- PdAuPb4 in I422: DFT (r2SCAN) (remark: doubtful: the cell and its end members may not have kept one structure) energy of mixing from PdPb2 and AuPb2 in the I4/mcm structure 9.694 meV/atom